Simulation summary

compound	symmetry	case	method	remark	result
Cu2NpGe2(100) surface	I4/mmm, tetragonal	8.0 Å thick layer	r²SCAN	-	magnetic moment 0.9 μB/atom
Sc2Pd3Au4	C2/m	-	PET-OMAD-S (machine-learned potential)	-	shear modulus (Hill average) 56.15 GPa; Young's modulus (Hill average) 150.2 GPa; Poisson's ratio (Hill average) 0.337; longitudinal speed of sound in a polycrystal 4.117 km/s; transverse speed of sound in a polycrystal 2.041 km/s; elastic Debye temperature 268.5 K
NiFe2Mn(110) surface	P4mm, tetragonal	3.4 Å thick layer	HSE06	-	magnetic moment 2.8 μB/atom
In4AlP5	I-4m2	-	LDA	-	volume 24 Å³/atom
Y3Fe2Ge7	P2/m	-	HSE06	-	density of states within about 0.4 eV of the Fermi level 0.435 states/eV per atom
MoTiSe4	-	As_Se defect (next to 1 Mo and 2 Ti) in a sheet, 12.5% As substitution	r²SCAN	doubtful	work function 5.6 eV
B6P3AsSb2	Cm, monoclinic	neutral As_i defect, periodic cell with 36 atoms	r²SCAN	-	largest shift of a host atom 1.047 Å
PdCo4Zr	F-43m, cubic	neutral V_Pd defect, periodic cell with 24 atoms	HSE06	-	density of states within about 0.4 eV of the Fermi level 0.374 states/eV per atom; spin polarisation near the Fermi level -5.41 %; net spin moment of the cell 26.07 μB; largest spin moment on one atom 2.016 μB
orthorhombic-II HfO2	-	Ag_Hf defect, 25% Ag substitution	r²SCAN	-	lattice constant a 5.825 Å; lattice constant b 3.341 Å; lattice constant c 6.376 Å; mean distance from the doped site to its 9 nearest neighbours 2.391 Å; change in volume per atom 4.162 %
Ta2Nb4Si5	C2/c	Zr substituting for Ta, 1 in 8	HSE06	-	density of states within about 0.4 eV of the Fermi level 0.389 states/eV per atom
Cu2BaP2(100) surface	P4/nmm, tetragonal	6.3 Å thick layer	EV93	-	density of states within about 0.2 eV of the Fermi level 0.544 states/eV per atom
Ga3In5P3As5	Pmm2, orthorhombic	neutral V_As defect (site 4 of 4), periodic cell with 32 atoms	r²SCAN	doubtful: the moment doesn't fit the electron count, so bands are partly filled on this k-mesh	net spin moment of the cell 0.852 μB; largest spin moment on one atom 0.092 μB